Calculated properties

Task: estimate the RPBE//r2SCAN+rVV10 result for the etch step (*O)2SiF2 + CH3F(g) → (*O)SiF3 + *OCH3 (CH3F breaking the Si-O back bond; once the site has reacted with 1 HF) on OH-functionalized amorphous SiO2 at 4.1 OH/nm² (at the silicon atom that originally has 1.57 and 1.58 Å Si-F bonds and 1.60 and 1.61 Å Si-O bonds, losing the 1.61 Å bond, 1.45 nm² per cell) (remark: r2SCAN+rVV10 missed its lab check on barriers; one patch of a glass that a learned potential made; one site of one small amorphous model; the surface is metastable, as it has a lower form).
Answer: energy barrier from the adsorbed reactants to the transition state 2.57 eV, ΔE‡ measured from the separated reactants 2.63 eV, Ea (reverse) 2.74 eV and overall Ea (max. rise from any state to a later state) 2.63 eV

Q: What does r2SCAN+rVV10 give for the etch step (*Si)(*SiH)2SiH + HF(g) + HF(g) → (*Si)(*SiH)2SiF + HF(g) + H2(g) (HF replacing H, with a second HF as the proton's relay) on Si(110) with a single hydrogen atom chemisorbed on each first-layer silicon atom (computational cell spanning 1.25 nm² in the surface plane) (remark: this method missed its lab check on barriers)?
A: The energy barrier from the adsorbed reactants to the transition state is 1.27 eV, the ΔE‡ measured from the separated reactants is 0.72 eV and the reverse activation energy relative to the adsorbed products is 2.08 eV.